r2SCAN ΔSCF on r2SCAN+rVV10 geometries predicts that a surface Ti atom (bonded to 2 F and 4 O, and to O of the adsorbate; 1.5 Å below the adsorbate-free surface's top heavy atom) beside intact adsorbed HCOOH on fluorinated anatase TiO2 (101), terminal F density 5.2 nm⁻², bridging F density 5.2 nm⁻² (0.86 nm⁻² coverage) (remark: its lab check passed, but had no case like this; its calibration, in a metal, may not carry over; functionals disagree widely; less sure for a transition metal in a compound) has a core-level Ti 2p3/2 binding energy (from the vacuum level of the adsorbate-free surface, calibrated to one measured line) of 465.90 eV.

PBEsol ΔSCF on r2SCAN+rVV10 geometries gives a surface Ti atom (bonded to H and 9 Ti; 0.1 Å below the adsorbate-free surface's top heavy atom) beside reacted HCOOH (split into CHO2 (on Ti) and H (on Ti)) on bare Ti(0001) (coverage 0.84 per nm²) (remark: its lab check passed, but had no case like this; other products may be lower) a core-level Ti 2p3/2 binding energy (from the Fermi level, calibrated to one measured line) of 453.56 eV and a core-level Ti 2p3/2 binding-energy shift (relative to the substrate's own line) of -0.18 eV.

PBEsol ΔSCF on r2SCAN+rVV10 geometries predicts that a surface Ti atom (bonded to 8 Si, and to Cl and Mo of the adsorbate; 0.1 Å above the adsorbate-free surface's top heavy atom) beside reacted MoOCl4 (split into Cl2Mo (on Si and Ti), O (on Si and Ti) and 2 × Cl (on Ti)) on pristine C54 TiSi2(001) (0.64 nm⁻² coverage) (remark: its lab check passed, but had no case like this; the thin slab distorts; the surface is metastable, as it has a lower form; its calibration, in a metal, may not carry over; other products may be lower) has a core-level Ti 2p3/2 binding energy (from the Fermi level, calibrated to one measured line) of 454.00 eV.

RPBE ΔSCF on r2SCAN+rVV10 geometries gives a surface Ti atom (bonded to 5 N, and to N of the adsorbate; 0.2 Å above the adsorbate-free surface's top heavy atom) beside the adsorbed product of the step SiMe3(NHSiMe3) → SiMe3* + NHSiMe3* on pristine TiN (100) facet (0.86 nm⁻² coverage) (remark: its lab check passed, but had no case like this; the program warned about the relaxation's electronic state; its calibration, in a metal, may not carry over; the product may have lower forms) a core-level Ti 2p3/2 binding energy (from the Fermi level, calibrated to one measured line) of 455.25 eV.